r²SCAN+rVV10 gives W(CO)6 on a free-standing MoS2 monolayer (associative (non-dissociative) adsorption at 0.72 nm⁻²) a shortest nonbonded O···S distance between adsorbate O and surface S of 3.39 Å.